Simulation summary

dissociation of adsorbed SiH4 into adsorbed SiH3 and H on Si-precovered Mo(110) (10.7 Si atoms per nm²), lateral cell area: 1.12 nm² by RPBE//rev-vdW-DF2 (remark: it binds differently on the clean surface; the clean surface's value is doubtful) → TS energy shift, covered minus clean surface, gas-referenced 2.27 eV
reaction Ru(acac)2(CO)2* + H* → Ru(acac)(CO)2* + Hacac* on Ru(0001) precovered with 5.0 H per nm², 1.59 nm² cell, Hacac: acetylacetone (enol), acac: acetylacetonate by RPBE//rev-vdW-DF2 (remark: the search may have missed a lower arrangement of the layer; only an estimate, as no saddle converged; the clean surface's cell may differ in width; the clean surface's value is doubtful) → TS energy shift, covered minus clean surface, gas-referenced 0.56 eV
the reaction O2* → 2 O* on Rh(211) precovered with 16.9 O per nm², 1.07 nm² cell by r²SCAN+rVV10//rev-vdW-DF2 (remark: the same calculation in rev-vdW-DF2 missed its lab check on clean surfaces' barriers; the layer has a lower arrangement that the search missed; the surface itself rearranges; the energy of spin polarization is rev-vdW-DF2's; may include a further rebuilding of the surface; the layer is metastable; the slab's lower magnetic state isn't used) → TS energy shift, covered minus clean surface, gas-referenced 0.17 eV
the reaction C2H2* → 2 CH* on Ir(111) precovered with 7.8 CH per nm², 1.03 nm² cell by r²SCAN+rVV10//rev-vdW-DF2 (remark: the same calculation in rev-vdW-DF2 missed its lab check on clean surfaces' barriers; the barrier may be too high, as the path starts above the reactants' lowest state; the clean surface's value is doubtful) → TS energy shift, covered minus clean surface, gas-referenced 1.41 eV